First-principles data

Sc2(CN2)3 (R-3c) / HSE06 / theoretical least direct gap: 4.71 eV
Ir4Ge5 (P-4c2) / r²SCAN+rVV10 / volume: 16.1 Å³/atom
Ta3Ru4Cu (Pmmm), (010) surface / r²SCAN / surface energy: 2.65 J/m2
KPbIO6 (P312), (10-13) surface / r²SCAN (remark: may be polar) / surface energy: 0.54 J/m2
TlTaSe3 (Pnma) / r²SCAN+rVV10 / net magnetic moment: 0.00 μB/atom
TiVC2 (R-3m) / PBEsol / bulk modulus: 299 GPa
SrPr4Sn15 (P4/mmm), N interstitial defect / r²SCAN (remark: 4f moments left out) / volume that one added N atom takes up: 30.5 Å³ / change of the cell's net moment with one N atom added: 0.00 μB
Mg2Ni3P (R-3m), (0001) surface / RPBE / adsorption energy of O by RPBE: -0.12 eV / adsorption energy of N by RPBE: -0.32 eV / adsorption energy of N less that of O by RPBE: -0.206 eV
HoZrAl4 (F-43m), (110) surface / r²SCAN / work function: 4.08 eV
Ag2CdGeTe4 (I-4), (101) surface / r²SCAN+rVV10 / surface energy: 0.38 J/m2
NaBi3Se5 (C2/m), neutral Bi vacancy / r²SCAN+rVV10 / change of the net moment by a vacancy: 1 μB
Lu2GeO5 (C2/c) / r²SCAN / shear modulus: 55 GPa / Young's modulus: 136 GPa
Y2Ni16Zn (R3m) / r²SCAN / formation energy: -0.19 eV/atom
Bi7MnGa16S32 (I4) / r²SCAN / volume: 24.6 Å³/atom
HgNi7C32O32 (R3) / r²SCAN+rVV10 / net magnetic moment: 0.00 μB/atom
Fe7Ge (I4/mmm), (116) surface / r²SCAN / surface energy: 2.18 J/m2
Cu15Te8 (P3m1) / PBEsol / shear modulus: 28 GPa / Young's modulus: 73 GPa
BaSrO2 (R-3m) / r²SCAN+rVV10 / shear modulus: 47 GPa / Young's modulus: 120 GPa
Al8SbAs7 (F-43m) / derived from a search for surface states (r²SCAN) / share of the crystal's semilocal gap that the face keeps: 81 %
GeSeS (P21/c) / r²SCAN / volume: 27.5 Å³/atom
Hf2NbAl (Cmcm) / r²SCAN / net magnetic moment: 0.00 μB/atom
Sc16InGe7Se32 (P-43m) / r²SCAN / formation energy: -1.41 eV/atom
CaIr2O6 (P-31m), (0001) surface / r²SCAN / ionization energy: 5.89 eV
CoGe2 (Cmce), P as a dilute alloying solute / r²SCAN / heat of solution of P: -0.45 eV / heat of solution of P at saturation: 0.63 eV / change of volume by one atom of P: -3.1 Å³ / excess of the heat at saturation over that from the element: 1.08 eV